1. the gas-phase dissociation GeMe3(CH2tBu)⁺ → GeMe2(CH2tBu) + CH3⁺: ωB97M-V//ωB97X-D3(BJ) (remark: not checked against measurements) ΔE_diss(0 K) 4.69 eV
2. gaseous Ir(guan)3, guan: N,N'-diisopropyl-2-dimethylamidoguanidinato: ωB97M-V//PBE0-D3(BJ) ground-state spin multiplicity, M = 2S + 1 1
3. the reaction C2* → 2 C* on Si-terminated hexagonal MoSi2(10-11): RPBE//rev-vdW-DF2 (remark: not checked against measurements) ΔE_rxn (species adsorbed separately) -0.62 eV
4. otherwise H-terminated Si(110), band of the Si-H stretch of SiH bonded to three Si (2 modes per cell) at the reacting site before the step Cl* + H* → HCl(g) (at two bonded surface atoms (Ge-Cl and Ge-H)), slab model with a cell area of 1.3 nm²: r2SCAN+rVV10 average interatomic distance in the bonds that stretch 1.489 Å, Cartesian IFC between the bonded atoms in the bond direction 16.3 eV/Å²
5. amorphous Ga-Zn-O with Ga:Zn = 1:1, O atom (bonded to 2 Ga and 1 Zn; 3.52 Å from the defect) at an O vacancy holding one H (charge +1; as H on metal; the missing O was bonded to 2 Ga and 1 Zn; nearest metals Zn at 1.9 Å, Ga at 2.1 Å, Ga at 2.2 Å, Ga at 3.2 Å and Zn at 3.2 Å): HSE06 on r2SCAN geometries (remark: such values missed their lab check; a learned potential made the glass) ¹⁷O quadrupolar coupling constant C_Q 5.27 MHz
6. MoSi2-type Zr2Pd, structure optimized with r2SCAN: LAK + Boltzmann transport with a constant relaxation time (remark: the same calculation in r2SCAN missed its lab check on Hall coefficients for a constant mean free path) ordinary low-field Hall coefficient RH for B ∥ a at 295 K (negative for electrons) 2.10 ×10⁻¹⁰ m³/C, ordinary part of the weak-field Hall coefficient at 295 K for H//c (RH < 0 if electron-like) -2.43 ×10⁻¹⁰ m³/C, orientationally averaged weak-field ordinary Hall coefficient at 295 K 0.588 ×10⁻¹⁰ m³/C
7. the aqueous cleavage of the Si-O bond of Si(OSiH3)F2-OSiH3 (a cluster model of SiO2) by water (helped by H2SO4), 3 further explicit waters, etchant at 1 mol/L, its parts already together, associative path: ωB97M-V/C-PCM//B3LYP-D4 (remark: this method missed its lab check) ΔG(separated reactants → product complex) at 25 °C 48.3 kJ/mol
8. bulk CoCl2 in R-3m, etch reaction CoCl2(s) + Hhfac(g) → CoCl(hfac)(g) + HCl(g): RPBE//r2SCAN+rVV10 (remark: only r2SCAN+rVV10 has a lab check's verdict) net reaction energy per atom removed 0.64 eV